Calculated properties

Crystal; Space group; Functional; Remark; Magnetic moment per atom [μ_B/atom]
MnCrY2C4; Pmm2, #25; r²SCAN; -; 0.00
Ta4B3; Cm; r²SCAN; -; 0.00
TiHf2Li4S6; P2_1/m, #11; r²SCAN; the magnetic order is undecided; 0.09
Mo3Ni2Cl14; C2/m, #12; r2SCAN+U+rVV10; -; 0.00
NiHfO3; R-3; r2SCAN+U; -; 0.00
Ir2MoO7; P21/c; r2SCAN+rVV10; -; 0.00
TiW2O7; P-1; HSE06+D3; -; 0.00
MnNbC; P4/nmm, #129; r²SCAN; -; 0.00
PtP2S6; C2/m, #12; rev-vdW-DF2; -; 0.00
AlHfC; Pmma, #51; r²SCAN; -; 0.00
ordered LiBa3.5Sr0.5MnWTeO12; R3m, #160; r2SCAN+U; -; 0.00
GaAg3I4; P1, #1; r2SCAN+rVV10; -; 0.00